Computed values

rhombohedral La2PdTe [R-3m, No. 166]
functional: DFT (PBEsol)
bulk modulus K: 60 GPa

trigonal Sr3S2Se [P-3m1, No. 164]
functional: DFT (PBEsol)
bulk modulus K: 50 GPa

tetragonal Hf8Fe3Ni [P422, No. 89]
functional: DFT (PBEsol)
bulk modulus K: 143 GPa

orthorhombic KNa2CdH5 [Immm, No. 71]
functional: DFT (PBEsol)
bulk modulus K: 28 GPa